- free-standing Hf0.5Zr0.5O2 slab (parent phase: polar orthorhombic Pca21, orientation: (111), cation layers: 5), slab with 4 additional O per side in a 45 Å² cell forming surface peroxide, c as the polar axis, Hf planes alternating with Zr planes: r²SCAN+rVV10 (remark: not checked against measurements) interlayer separation Δz between cation planes 2 and 3 (plane 1 at the positive polar surface) 2.968 Å, interlayer separation Δz between cation planes 3 and 4 (plane 1 at the positive polar surface) 2.987 Å, interlayer separation Δz between cation planes 4 and 5 (plane 1 at the positive polar surface) 3.101 Å